First-principles data

rearranged form of bare β-Ga2O3(010), after adsorbing 10.2 HCl per nm², reaction HCl(g) → HCl(surface, split or whole), 1.37 nm² cell
functional: HSE06//r2SCAN+rVV10
remark: not checked against measurements; a rebuilt layer, which a real surface needn't reach
mean reaction energy (from zero up to this coverage): -1.27 eV
mean reaction energy (from 7.3 per nm² up to this coverage): -0.31 eV

gas-phase dissociative electron attachment e⁻ + HfCl(OMe)2 → Hf(OMe)2 + Cl⁻
functional: CCSD(T)//ωB97X-D3(BJ)
remark: not checked against measurements
thermochemical threshold energy at 0 K: 1.44 eV